Within DFT (r2SCAN), monoclinic RbHTeOF4 [C2/c] is found to have a hole mass (along b) of 1.7 m_e and a hole mass (along c) of 8.9 m_e.
SnCO3 [Pnma] was studied in DFT (r2SCAN), where its hole mass (along b) equals 0.67 m_e, its hole mass (along c) equals 1.8 m_e and its hole mass (along a) equals 5.1 m_e.
monoclinic VLiF4 [P2/c] was studied in r2SCAN+U, where its hole mass (at 17° from c) equals 22 m_e.
orthorhombic ordered TiI2.5Br0.5 [Amm2] was studied in r2SCAN+U+rVV10, where its hole mass (along a) equals 2.1 m_e, its hole mass (along b) equals 5.1 m_e and its hole mass (along c) equals 18 m_e.
orthorhombic Cd3AsCl3 [Pnma] was studied in r2SCAN+rVV10, where its hole mass (along b) equals 1.8 m_e, its hole mass (along a) equals 3.5 m_e and its hole mass (along c) equals 3.9 m_e.
trigonal AgIrCs2H6 [P-3m1] was studied in DFT (r2SCAN), where its hole mass (along c) equals 3.5 m_e.
Within r2SCAN+rVV10, monoclinic C4H14O8P2Zn [C2/c] is found to have a hole mass (at 19° from a) of 0.63 m_e, a hole mass (at 19° from the normal to the ab plane) of 30 m_e and a hole mass (along b) of 48 m_e.
tetragonal IrCuBa2O6 [I4/mmm] was studied in DFT (r2SCAN), where its hole mass (in the ab plane) equals 3.8 m_e and its hole mass (along c) equals 20 m_e.
Cs2Rb2CdP2 [R-3m] was studied in r2SCAN+rVV10, where its hole mass (in the ab plane) equals 1.9 m_e and its hole mass (along c) equals 1.2 m_e.
Within DFT (r2SCAN), Rb2Pu3O8(SeO3)2 [P-1] is found to have a hole mass (at 15° from [111]) of 3.7 m_e and a hole mass (along [1−1−1]) of 8.2 m_e.
monoclinic PbNi3P4O14 [P2_1/c] was studied in r2SCAN+U, where its hole mass (at 3° from c) equals 6.6 m_e and its hole mass (along b) equals 14 m_e.
Within DFT (r2SCAN), trigonal Cr2LuCsO8 [P-3m1] is found to have a hole mass (in the ab plane) of 4.3 m_e and a hole mass (along c) of 20 m_e.
triclinic C26H12N4S2 [P-1] was studied in r2SCAN+rVV10, where its hole mass (at 23° from [01−1]) equals 1.6 m_e and its hole mass (at 14° from [011]) equals 4.6 m_e.
triclinic PtTeBr2 [P-1] was studied in r2SCAN+rVV10, where its hole mass (at 19° from [11−1]) equals 0.71 m_e, its hole mass (at 26° from [1−11]) equals 1.1 m_e and its hole mass (at 17° from [011]) equals 1.9 m_e.
Within DFT (r2SCAN), BaGaNbO5 [C2/c] is found to have a hole mass (at 7° from [101]) of 2.7 m_e, a hole mass (at 11° from [10−1]) of 3.1 m_e and a hole mass (along b) of 7.5 m_e.
C21H17ClFN3O2 [P1] was studied in r2SCAN+rVV10, where its hole mass (at 16° from [110]) equals 2.8 m_e and its hole mass (at 4° from [1−10]) equals 11 m_e.
Li2HgCdF6 [Cm] was studied in DFT (r2SCAN), where its hole mass (normal to the bc plane) equals 2.5 m_e and its hole mass (along c) equals 28 m_e.
Within r2SCAN+rVV10, monoclinic C8H18N4O3 [C2/c] is found to have a hole mass (along b) of 1.5 m_e and a hole mass (along c) of 2.4 m_e.
Within DFT (r2SCAN), monoclinic Ba2LiB5O10 [P2_1/m] is found to have a hole mass (along b) of 3.3 m_e, a hole mass (at 5° from a) of 4.5 m_e and a hole mass (at 5° from the normal to the ab plane) of 16 m_e.
monoclinic ReTl2Cl4F2 [C2/m] was studied in r2SCAN+rVV10, where its hole mass (along a) equals 3.3 m_e, its hole mass (along b) equals 7.8 m_e and its hole mass (normal to the ab plane) equals 30 m_e.
AsSeS [C2/m] was studied in r2SCAN+rVV10, where its hole mass (along b) equals 0.36 m_e, its hole mass (at 11° from the normal to the ab plane) equals 0.45 m_e and its hole mass (at 11° from a) equals 2.8 m_e.
KMnSn2Cl8 [P-1] was studied in r2SCAN+U+rVV10, where its hole mass (at 21° from [11−1]) equals 0.96 m_e, its hole mass (at 22° from the normal to the ac plane) equals 1.5 m_e and its hole mass (at 12° from a) equals 5.1 m_e.
Within DFT (r2SCAN), orthorhombic Ag2CeSrF8 [Pmmm] is found to have a hole mass (along c) of 8.5 m_e and a hole mass (along b) of 11 m_e.
orthorhombic AgB3O5 [Pna2_1] was studied in DFT (r2SCAN), where its hole mass (along b) equals 2.1 m_e, its hole mass (along a) equals 5.1 m_e and its hole mass (along c) equals 6.9 m_e.